DFT results

When a C dangling bond (backed by three Si) with added SH near the interface of Al2O3 on 4H-SiC(0001) (1.1 Å inside 4H-SiC from interface 2, Al₂O₃/4H-SiC on the (0001̄) C face) is calculated with TASK (remark: one site in one model; shallow levels aren't counted; a lower structure may be missing; the passivant also bonds to other atoms; the passivant doesn't stay bonded at the defect; the defect moves or rebonds away from this site; a nearby site is lower; a lower state of another sort isn't counted; its depth differs with its charge), the most stable defect charge state at the valence-band edge of 4H-SiC is 0.00 e and the most stable charge state when EF lies at the CBM of 4H-SiC is -2 e. When near-interface N_O in SiO₂/4H-SiC (polar faces) (d = 0.9 Å into a-SiO₂ from interface 1, 4H-SiC(0001) Si face / a-SiO₂, 2 Si nearest neighbors) is calculated with TASK (remark: one site in one model; shallow levels aren't counted), the most stable defect charge state at the valence-band edge of 4H-SiC is 0.00 e and the most stable charge state when EF lies at the CBM of 4H-SiC is -1 e.